DFT results

According to r2SCAN with HSE06 band edges, a vacant Se site in ordered ZnSe0.5S0.5 [P3m1, trigonal] (in the growth that favours it most) has a defect formation energy E^f for a mid-gap Fermi level of 1.75 eV.
At the r2SCAN+U level, the (10-10) facet of sodium manganese oxide (Na14Mn2O9) [P-3, trigonal] (Na2MnO2-terminated, with NaO beneath, from the bulk band edges) shows a CBM depth below vacuum of 1.75 eV.
At the r2SCAN with HSE06 band edges level, a vacant O site in Y4Si2O7S3 [I4_1/amd, tetragonal] (site 32i at 0.12 0.11 0.04) (remark: further charges may be stable) shows a (0/+2) thermodynamic transition level above the valence band edge of 1.52 eV and a (0/+2) thermodynamic transition level below the conduction band edge of 2.01 eV.
At the DFT-HSE06 level, a random substitutional alloy of (Bi0.9375La0.0625)2S3 [Pnma, orthorhombic] shows a calculated fundamental gap including spin–orbit effects of 1.58 eV and a calculated lowest direct bandgap of 2.21 eV.